Task: estimate the r²SCAN+rVV10 on r²SCAN geometries result for In interstitial in a-Al2O3 (total charge +2, E_F halfway between the band edges, sample mean over cells with the metal at each cell's lowest-energy site) (remark: not checked against measurements; a learned potential made the glass).
Answer: solution energy (against a free In atom) -0.66 eV

Task: estimate the transition-state theory on HSE06-D3(BJ)//r²SCAN+rVV10 result for the reaction O-Fe(C5H5)* + N2H4 → O-Fe(NHNH2)* + CpH (co-reactant's ligand exchange; following O-H* + FeCp2 → O-Fe(C5H5)* + CpH; the grafted Fe is bonded to one O and one OH of the surface) on α-cristobalite SiO2(101) with 4.9 single silanols per nm² (1.63 nm² cell) (remark: r2SCAN+rVV10 missed its lab check on barriers; a lower path may exist; the products lie above the transition state).
Answer: log10 of the rate constant of crossing the barrier in s⁻¹ (from the adsorbed state, 400 °C) 2.2

Q: What does r²SCAN molecular dynamics give for a recoiling P atom in InP [F-43m] (bonded to 4 In, 144-atom cell at 0 K, kicked about 3° off [-1-1-1], 3° from pointing at a bonded neighbour, on a line that passes 0.1 Å from the In atom 2.5 Å ahead)?
A: The farthest excursion of the struck atom (after a recoil of 6.91 eV) is 2.01 Å, the farthest excursion of the struck atom (after a recoil of 8.29 eV) is 2.17 Å, the farthest excursion of the struck atom (after a recoil of 9.95 eV) is 2.34 Å, the farthest excursion of the struck atom (after a recoil of 11.9 eV) is 2.52 Å, the farthest excursion of the struck atom (after a recoil of 14.3 eV) is 2.78 Å and the farthest excursion of the struck atom (after a recoil of 15.7 eV) is 2.93 Å.

Q: What does RPBE-D3//r²SCAN+rVV10 give for BCl3 adsorbed on a β-Si3N4(10-10) surface terminated with 4.5 NH2 nm⁻² and 4.5 NH nm⁻² (0.76 intact molecules per nm²) (remark: not checked against measurements)?
A: The adsorption energy (negative if bound) is -1.63 eV.

Q: What does rev-vdW-DF2//r²SCAN+rVV10 give for the reaction Sn(acnac)2* + 2 F* → Sn vacancy + SnF2(acnac)2(g) (acnac = 4-iminopent-2-en-2-olate) at a top Sn atom (originally bonded to 5 O and 1 F) on fluorinated rutile SnO2(110) slab with 9.3 surface F per nm² (1.29 nm² surface cell) (remark: not checked against measurements; a state may be metastable; crowded by its periodic images; sensitive to the slab's thickness)?
A: The desorption energy of the etch product is 3.29 eV.

Q: What does RPBE on rescaled PBEsol geometries give for 15-atom triangular iridium adislands on the (111) face of iridium [Fm-3m] (6×6 cell, unreconstructed, 1 ML high in bulk stacking, all A-step edges (square microfacets) vs. all B-step edges (triangular microfacets)) (remark: not checked against measurements; includes the corners and the periodic images)?
A: The energy of the A-step island minus the B-step island's is 1098 meV and the energy of the A-step island minus the B-step island's (per atomic spacing of perimeter) is 66.8 meV.

Task: estimate the HISS result for an O vacancy with added Cl near the interface of orthorhombic Hf0.5Zr0.5O2(100) on amorphous Al2O3 (0.0 Å into the amorphous Al2O3 from interface 1) (remark: one site in one model; shallow levels aren't counted).
Answer: stable charge with the Fermi level at the VBM of orthorhombic Hf0.5Zr0.5O2 3 e and stable charge with the Fermi level at the CBM of orthorhombic Hf0.5Zr0.5O2 -2 e

Task: estimate the HSE06 result for a C dangling bond (backed by three Si) with added SH near the interface of SiO2 on the polar faces of 4H-SiC (1.0 Å into the 4H-SiC from interface 2, the C face, (000-1), of 4H-SiC against SiO2) (remark: one site in one model; the site was built around H, so may be tight; a lower structure may be missing; its depth differs with its charge; not checked against measurements).
Answer: binding energy (positive if bound) relative to a free SH radical (charge 0 before and after) 0.96 eV, binding energy (positive if bound) relative to a free SH radical (Fermi level at mid-gap of 4H-SiC) 0.96 eV and binding energy (positive if bound) relative to a free SH radical (Fermi level at the CBM of 4H-SiC) -0.41 eV

Task: estimate the r²SCAN+rVV10 result for monolayer SnSiSe2 in the SnS structure, Si and Se on top, Sn and Se at the bottom (nonpolar reference, at the polar phase's lattice) (remark: not checked against measurements; the gap closes away from the polar form, so it's sensitive to the k-mesh).
Answer: energy relative to the polar form 711.90 meV per 4-atom cell

Q: What does ωB97M-V/C-PCM//B3LYP-D4 give for Si-O bond breaking by F⁻(aq) in SiO2 modeled as a Si(OH)2F-OSiH3 cluster (microsolvated by 6 extra waters, 1 mol/L etchant, associative route) (remark: this method missed its lab check)?
A: The Gibbs energy barrier at 25 °C (largest rise from the reactants or any minimum reached first) is 59.4 kJ/mol and the log10 of the Eyring rate per bond in s⁻¹ (25 °C, 1 mol/L of etchant) is 2.4.

Q: What does r²SCAN give for wurtzite AlN with Ca on 16.7% of the cation sites and Ti on 16.7% of the cation sites ((0001) film at -2% biaxial strain, one quasi-random Al32Ca8Ti8N48 cell, uniform polarization reversal through the layered hexagonal structure) (remark: not checked against measurements)?
A: The switching barrier is 485.9 meV per formula unit, the energy of the reversed state relative to the start, with the dopants left in place is -5.1 meV per formula unit and the spontaneous polarization (half the charge switched along c) is 128.7 μC/cm².

Q: What does LAK on r²SCAN geometries give for an In atom (with a share of the trapped electrons; neighbours O at 2.17, 2.29, 2.31 and 2.34 Å; nearest metal Ga at 2.60 Å; 3.25 Å from the defect) at interstitial H (charge -1; as a hydroxyl; nearest metals Ga at 2.4 Å, Ga at 2.5 Å, Ga at 2.6 Å, Ga at 2.6 Å and In at 2.8 Å) in amorphous In-Ga-O with In:Ga = 1:2 (remark: such values missed their lab check, which had only other elements; a learned potential made the glass; metals trap two of the electrons, and in HSE06 such forms are almost never as stable as charge +1; includes a lasting rearrangement of the glass)?
A: The quadrupole coupling C_Q of ¹¹⁵In is -330 MHz and the field-gradient asymmetry η is 0.80.

Task: estimate the ωB97M-V/SMD//B3LYP-D4 result for the aqueous-phase oxidation of SiH(OH)-Si at its Si-Si bond (edge site, H-passivated Si10 cluster, (100) model) by H2O2 with HCl (microsolvated by 3 additional waters, 1 M etchant with its components preassociated, oxidation via a stepwise route) (remark: this method missed its lab check; in ωB97M-V/SMD it lies below a neighboring minimum, so is no barrier from that side).
Answer: Gibbs energy of the first transition state relative to the separated reactants (Si-O forms and H transfer, 25 °C) 42.9 kJ/mol

Task: estimate the r²SCAN+rVV10 with PBEsol's Born charges and ε∞ result for SrZrO3 (perovskite, 8 f.u.) with Sc-for-Zr substitution (×2) and O vacancy (×1) (0 K clamped monodomain response, lowest-energy atomic arrangement found, zero-stress geometry in Pm, axes a_pc ≤ b_pc ≤ c_pc) (remark: this method missed its lab check).
Answer: mean static permittivity 29.3, static permittivity along a 31.7, static permittivity along b 28.2 and static permittivity along c 28.0

Q: What does HSE06 give for the Al_Si-Al_Si complex in sinoite (disilicon dinitride oxide) (charge 0, spin 1, about C1 symmetry, nucleus: Al with 1 O at 1.68 Å and 3 N at 1.79 to 1.89 Å, part of the defect, 1.86 Å from the atom with the most spin) (remark: the isotropic part lacks core polarization)?
A: The isotropic ²⁷Al hyperfine coupling a is -24.4 MHz and the axial ²⁷Al hyperfine coupling b (A∥ = a + 2b) is -0.42 MHz.

Q: What does GGA-PBEsol give for wurtzite AlN:Hf with 6.25% cation-site substitution and 2.08% of cation sites vacant for charge compensation (film orientation (0001), +1% biaxial strain, single quasi-random Al44Hf3N48 supercell, lowest unconstrained path located for switching 48 formula units) (remark: not checked against measurements)?
A: The switching barrier is 74.7 meV per formula unit.

Task: estimate the r²SCAN+rVV10 result for a Si atom (in SiH; bonded to H, and to 4 Ta of the surface) of reacted SiH2Cl2 (split into SiH (on Ta), H (on Ta) and 2 × Cl (on Ta)) on bare Ta(110) (coverage 0.81 per nm²) (remark: other products may be lower).
Answer: bond length Si-H 1.50 Å, shortest bond length Si-Ta (to the surface) 2.51 Å, longest bond length Si-Ta (to the surface) 2.85 Å and height above the adsorbate-free surface's top heavy atom 1.8 Å

Task: estimate the BEEF-vdW on rescaled rev-vdW-DF2 geometries result for one Zr solute atom at a top-plane substitutional site of the Rh(211) stepped surface (remark: the same calculation in rev-vdW-DF2 missed its lab check on pure metals).
Answer: substitution energy (Zr taken from solid Zr, Rh returned to solid Rh) -2.35 eV and segregation energy (from the like site 4.5 Å deep, negative if this site is favored) -0.32 eV

Task: estimate the r²SCAN ΔSCF on r²SCAN+rVV10 geometries result for a surface Ga atom (bonded to 3 As, and to S of the adsorbate; 0.6 Å below the adsorbate-free surface's top heavy atom) beside intact adsorbed H2S on clean (110)-oriented In0.5Ga0.5As surface (adsorbed at an areal density of 0.69/nm²) (remark: its lab check passed, but had no case like this; the alloy is an ordered stand-in).
Answer: core-level Ga 2p3/2 binding-energy shift (relative to the substrate's own line) 0.08 eV, initial-state part of the Ga 2p3/2 shift (relative to the substrate's own line) -0.13 eV and final-state (screening) part of the Ga 2p3/2 shift (relative to the substrate's own line) 0.21 eV

Task: estimate the HSE06 ΔSCF on r²SCAN+rVV10 geometries result for an F atom (bonded to S, and to Zr of the surface) of intact adsorbed SF6 on hydroxylated monoclinic ZrO2(-111), with 4.5 bridging OH per nm² (coverage 0.75 per nm²) (remark: not checked against measurements; less sure, as electrons probably drifted into a level that the hole pulls down).
Answer: core-level F 1s binding-energy shift (relative to F bonded to S in gaseous SF6) -1.10 eV

Task: estimate the ωB97M-V/C-PCM//B3LYP-D4 result for the conversion of H2O2 and SiH2(OH)(SiH3) to H2O and SiH(OH)2(SiH3) in an aqueous medium (in pure water, 1 M undissociated molecules, continuum solvation only) (remark: checked against only a few measurements).
Answer: Gibbs energy of reaction at 25 °C -433.5 kJ/mol

Q: What does rev-vdW-DF2 give for the reaction SiH3CH3* → SiH2CH3* + H* on Si-terminated IrSi(011) (axes b < a < c) precovered with 2.5 CH2CHCH2 per nm² (surface cell area 1.57 nm²)?
A: The Si-H distance in the transition state (breaking bond) is 1.63 Å, the magnitude of the transition state's imaginary frequency (rigid slab) is 133 cm-1, the net Bader charge on the adsorbate in the transition state is 0.05 e and the zero-point correction to the forward barrier is -0.03 eV.

Task: estimate the ωB97M-V//r²SCAN+rVV10 result for iPrOH adsorbed on amorphous HfO2 with 6.7 F per nm² (0.84 intact molecules per nm²) (remark: not checked against measurements; one small patch, and a learned potential made the glass; the surface is metastable, as it has a lower form; a bond of the surface opens).
Answer: adsorption energy (negative if bound) -1.61 eV

Q: What does r²SCAN+rVV10 give for a neutral Pb atom on Si's site in H-covered Si(001)-2×1, strained by +1.5% in its plane (2.44 nm² surface cell)?
A: The mean length of the Pb atom's bonds to the host (in the top atomic layer) is 2.66 Å, the mean length of the Pb atom's bonds to the host (in the second atomic layer) is 2.63 Å, the mean length of the Pb atom's bonds to the host (in the third atomic layer (between the dimer rows)) is 2.62 Å, the mean length of the Pb atom's bonds to the host (in the third atomic layer (under a dimer row)) is 2.59 Å, the mean length of the Pb atom's bonds to the host (in the fourth atomic layer (between the dimer rows)) is 2.62 Å and the mean length of the Pb atom's bonds to the host (in the fourth atomic layer (under a dimer row)) is 2.57 Å.

Q: What does HSE06 give for an O atom (bonded to 2 Si at 1.61 to 1.63 Å with an angle of 151°; 3.6 Å from the defect's centre; 5.4 Å into the amorphous SiO2 from the interface) at interstitial H (charge +1; 3.3 Å into the amorphous SiO2 from the interface) in a stack of amorphous SiO2 capped with amorphous Al2O3 (remark: one small model of the interface)?
A: The intrinsic-atomic-orbital (IAO) charge of O (ground state) is -0.93 e.

Q: What does PW6B95-D3(BJ)//ωB97X-D3(BJ) give for the gas-phase protolysis ZrF4 + HBr → ZrBrF3 + HF (remark: the same calculation in ωB97M-V missed its lab check on transition metals' reaction enthalpies)?
A: The reaction enthalpy at 298 K is 23.0 kJ/mol.

Task: estimate the r²SCAN on r²SCAN+rVV10 geometries result for one H2O molecule in BSG dielectric containing four boron atoms per 15 silicon atoms (represented by Si30B8O72) (deepest energy well in a single cell, centered 2.04 Å from the closest atom of the undisturbed matrix, with a closest contact of 1.63 Å between O and B) (remark: not checked against measurements; the glass is a bond-switching model).
Answer: solution energy (from the free gas, negative if bound) -0.64 eV

Q: What does HSE06 give for a Pt_i center in ordered Ga0.125Al0.875N [Cm] (chemically ordered alloy) (remark: a further charge may be stable; a lower state may be missing; this method missed its lab check)?
A: The highest stable charge is 4 e and the lowest stable charge is -2 e.

Task: estimate the PBEsol ΔSCF on HSE06 geometries result for a Si atom (bonded to 1 F at 1.60 Å and 3 Si at 2.34 to 2.36 Å; bonded to the added F; 0.8 Å into the Si from the interface) at a Si dangling bond (backed by three Si, a centre of the Pb family) with added F (charge 0; 0.1 Å into the Si from the interface) in a stack of SiO2/Si(110) stack (remark: atoms' shifts narrowly missed their lab check; one small model of the interface; the frozen core made Si's shifts 12% too large in test molecules).
Answer: core-level Si 2p binding-energy shift (relative to the mean line inside the Si without the defect) 0.75 eV, initial-state part of the Si 2p shift (relative to the mean line inside the Si without the defect) 0.32 eV and final-state (screening) part of the Si 2p shift (relative to the mean line inside the Si without the defect) 0.43 eV

Q: What does r²SCAN give for an O atom (bonded to 2 In and 1 Zn; 2.70 Å from the defect) at an O vacancy (charge +2; the missing O was bonded to 1 In, 1 Ga and 1 Zn; nearest metals Zn at 1.8 Å, Ga at 2.0 Å, In at 2.6 Å, In at 3.3 Å and In at 3.4 Å) in a-InGaZnO (In:Ga:Zn = 3:1:2) (remark: not checked against measurements; a learned potential made the glass; the structure isn't a minimum in HSE06; without the cell's charged background, about 0.2 eV higher per unit of positive charge; with the core hole its sign may differ)?
A: The initial-state O 1s binding-energy shift (relative to its element's mean in the defect-free film) is -0.48 eV and the initial-state O 1s binding-energy shift (relative to the same atom without the defect) is -0.15 eV.

Task: estimate the r²SCAN on r²SCAN+rVV10 geometries result for a Ti atom (in C6H18N3Ti; bonded to 3 N, and to Ge of the surface) of the adsorbed product of the step Ti(NMe2)4 → Ti(NMe2)3* + NMe2* on clean Ge(100)-p(2×2) with buckled dimers (adsorbed at an areal density of 0.78/nm²) (remark: the product may have lower forms).
Answer: Bader charge of Ti (ground state) 1.82 e

Task: estimate the HSE06 ΔSCF on r²SCAN+rVV10 geometries result for a Si atom (bonded to 2 H and 2 N, and to O of the surface) of intact adsorbed SiH2(NMe2)2 on bare α-Al2O3(0001) (coverage 0.73 per nm²) (remark: its lab check passed, but had no case like this; partly dissociated, with a bond stretched by over 18%; a bond of the surface opens).
Answer: core-level Si 2p3/2 binding energy (from the vacuum level of the adsorbate-free surface, calibrated to one measured line) 106.65 eV